r2SCAN+rVV10 run on bare tungsten(110), H2O adsorbed on a full inhibitor layer of (dimethylamino)dimethyl(octyl)silane (bound by SiMe2(nOct)(NMe2) → SiC11H26N* + CH3*; 1.3 per nm²), simulation cell cross-section 1.48 nm² finished: minimum interatomic distance between O of the adsorbed molecule and W of the substrate surface = 2.47 Å, adsorption-induced elongation of the molecule's longest-stretched O-H bond = 4 %, net QTAIM (Bader) charge of the adsorbed species = -0.10 e